triclinic B₂Bi₂O₃Te₃ in P-1 | r2SCAN+rVV10 | shear modulus: 17.6 GPa | E: 45.2 GPa